Simulation summary

Co_i in Si-rich a-SiN:H with 13 at.% H, charge state q = +1, lowest-energy site per supercell, averaged over supercells by r2SCAN (remark: this method missed its lab check; the glass is a bond-switching model) => d_min(Co–X), X = any neighbouring atom 1.67 Å